DFT results

PBE predicts that rhombohedral Ga4NP2As (R3m) has a density of states within about 0.2 eV of the Fermi energy of 0.062 states/eV per atom.

PBEsol predicts that tetragonal MgSnSTe (P4/mmm) (at 1 GPa) has a density of states within about 0.2 eV of the Fermi energy of 0.098 states/eV per atom.

PBEsol predicts that tetragonal Ba2TiNbO6 (P4/mmm) has a density of states within about 0.2 eV of the Fermi energy of 0.199 states/eV per atom.

vdW-DF-cx predicts that trigonal GeSi4C (P3m1) (+2% biaxial strain in the (0001) plane) has a density of states within about 0.2 eV of the Fermi energy of 0.110 states/eV per atom.

PBEsol predicts that Hf2Au (I4/mmm) (+1.5% biaxial strain in the (001) plane) has a density of states within about 0.2 eV of the Fermi energy of 0.396 states/eV per atom, a Fermi velocity averaged over the Fermi surface of 4.506 10⁵ m/s, a strain energy E_s of 4.003 meV per atom and an average of the two in-plane principal stresses (tension taken as positive) of 2.156 GPa.

PBE gives hexagonal silicon (P6_3/mmc) a density of states within about 0.2 eV of the Fermi energy of 0.430 states/eV per atom.

PBE+D3 gives rhombohedral Au4Si3 (R-3m) (remark: doubtful: it relaxed to a cell whose proportions differ from the given one's by over 8%) a density of states within about 0.2 eV of the Fermi energy of 0.396 states/eV per atom.

RPBE predicts that a sheet of ordered Hf0.5Zr0.5Se1.5Te0.5 (-0.5% biaxial strain in its plane) (remark: doubtful) has a density of states within about 0.2 eV of the Fermi energy of 0.143 states/eV per atom.

LDA predicts that orthorhombic TaWO4 (Cmmm) (remark: doubtful) has a density of states within about 0.2 eV of the Fermi energy of 0.425 states/eV per atom.

r2SCAN+rVV10 gives hexagonal HfSeTe (P-6m2) (-1.5% biaxial strain in the (0001) plane, other dimensions held) a density of states within about 0.2 eV of the Fermi energy of 0.262 states/eV per atom.

PBE gives orthorhombic InAgO (Cmme) a density of states within about 0.2 eV of the Fermi energy of 0.062 states/eV per atom.

SCAN gives orthorhombic TiTaGe2 (Pmm2) (+2% biaxial strain in the (100) plane, other dimensions held) a density of states within about 0.2 eV of the Fermi energy of 0.426 states/eV per atom and a Fermi velocity averaged over the Fermi surface of 6.140 10⁵ m/s.

LDA gives orthorhombic SrTiPt2Ga2 (Imm2) a density of states within about 0.2 eV of the Fermi energy of 0.693 states/eV per atom.

rSCAN predicts that rock salt indium antimonide (+1.5% biaxial strain in the (001) plane) has a density of states within about 0.2 eV of the Fermi energy of 0.619 states/eV per atom, a Fermi velocity averaged over the Fermi surface of 9.665 10⁵ m/s and an average of the two in-plane principal stresses (tension taken as positive) of 1.625 GPa.

r2SCAN+rVV10 predicts that Li3Cu3PAs (P3m1) has a density of states within about 0.2 eV of the Fermi energy of 0.053 states/eV per atom.

PBEsol predicts that orthorhombic Ca3La3Sn2 (Pmmm) (-4.5% biaxial strain in the (001) plane) has a density of states within about 0.2 eV of the Fermi energy of 0.987 states/eV per atom, a strain energy E_s of 37.62 meV per atom and an average of the two in-plane principal stresses (tension taken as positive) of -4.538 GPa.

PBE predicts that Ta2VC3 (Immm) (-2.4% biaxial strain in the (100) plane) has a density of states within about 0.2 eV of the Fermi energy of 0.417 states/eV per atom.

PBE gives CoAg3Cu2 (P4mm) a density of states within about 0.2 eV of the Fermi energy of 0.735 states/eV per atom, a spin polarization near the Fermi level of -58.07 % and a maximum local spin moment of 1.657 μB.

LDA gives WNbS4 (P-6m2) a density of states within about 0.2 eV of the Fermi energy of 0.416 states/eV per atom.

PBEsol gives trigonal ordered Sn0.625Si0.375 (P3m1) (+0.75% biaxial strain in the (0001) plane) a density of states within about 0.2 eV of the Fermi energy of 0.150 states/eV per atom, a strain energy E_s of 0.875 meV per atom and an average of the two in-plane principal stresses (tension taken as positive) of 0.712 GPa.

PBE gives Zr2HfTaGe4 (Pmmm) (+0.5% biaxial strain in the (010) plane) a density of states within about 0.2 eV of the Fermi energy of 0.466 states/eV per atom, a strain energy E_s of 0.813 meV per atom and an average of the two in-plane principal stresses (tension taken as positive) of 1.529 GPa.

PBE gives hexagonal thallium monoselenide (P6_3/mmc) a density of states within about 0.2 eV of the Fermi energy of 0.543 states/eV per atom and a Fermi velocity averaged over the Fermi surface of 5.391 10⁵ m/s.

PBE gives orthorhombic Fe2PtNi (Pmmm) a density of states within about 0.2 eV of the Fermi energy of 0.644 states/eV per atom, a spin polarization near the Fermi level of -48.71 % and a maximum local spin moment of 2.764 μB.

WC predicts that cubic Laves phase ZrCo2 (no spin) has a density of states within about 0.2 eV of the Fermi energy of 1.307 states/eV per atom.